An O atom (bonded to 3 In and 1 Ga; 3.19 Å from the defect) at an O vacancy (charge 0; the missing O was bonded to 1 In, 1 Ga and 1 Zn; nearest metals Zn at 1.6 Å, Ga at 1.8 Å, In at 2.5 Å, Zn at 2.6 Å and In at 3.1 Å) in amorphous InGaZnO4 of low density (5.24 g/cm³) was studied in r2SCAN (remark: such values missed their lab check; a learned potential made the glass), where its ¹⁷O quadrupolar coupling constant C_Q equals -3.90 MHz and its η_Q equals 0.36.
An O atom (bonded to 3 In; to 4 In without the defect; 2.85 Å from the defect) at an O vacancy (charge +2; the missing O was bonded to 2 In and 2 Zn; nearest metals Zn at 1.8 Å, In at 2.3 Å, Zn at 2.9 Å, In at 2.9 Å and Zn at 3.2 Å) in amorphous In-Ga-Zn oxide (In:Ga:Zn = 2:1:2) was studied in LAK on r2SCAN geometries (remark: such values missed their lab check; a learned potential made the glass; the sign means little, as η is near 1), where its ¹⁷O quadrupolar coupling constant C_Q equals -4.46 MHz.
An O atom (bonded to 3 In and 1 Zn at 2.02 to 2.20 Å) in amorphous In-Ga-Zn-O (In:Ga:Zn = 4:2:3) (defect-free, quenched sample 1) was studied in HSE06 on r2SCAN geometries (remark: such values missed their lab check; a learned potential made the glass; the sign means little, as η is near 1), where its ¹⁷O quadrupolar coupling constant C_Q equals 3.10 MHz.
An O atom (bonded to 1 Ga and 2 Zn; 3.19 Å from the defect) at an O vacancy (charge +2; the missing O was bonded to 1 Ga and 3 Zn; nearest metals Zn at 2.1 Å, Zn at 2.2 Å, Zn at 2.3 Å, Ga at 2.4 Å and Zn at 3.5 Å) in a-GaZnO (Ga:Zn = 1:5) was studied in r2SCAN (remark: such values missed their lab check; a learned potential made the glass; includes a lasting rearrangement of the glass), where its ¹⁷O quadrupolar coupling constant C_Q equals 4.82 MHz and its η_Q equals 0.83.